Simulation summary

AgNi2InSb in P3m1, trigonal
functional: MS-PBEl
volume: 16.9 Å³/atom